Computed values

formula & system & theory & remark & result \\
\hline
bare Ir(111) & band of the Ti-N stretch of N bonded to two C and Ti (one mode per cell) at the reacting site after the step Ti(NMe2)4 → Ti(NMe2)3* + NMe2*, 1.0 nm² cell & r2SCAN+rVV10 & not checked against measurements; the product may have lower forms & IR intensity per cell with the field normal to the surface 13 km/mol \\
the reaction HCOOH* → HCOO* + H* on Ru(0001) precovered with 2.9 CH2CHCH2 per nm² & 1.02 nm² cell & harmonic transition-state theory on RPBE//rev-vdW-DF2 & - & log10 k_b (s⁻¹ per site, unit coverages) at 300 °C 4.6 \\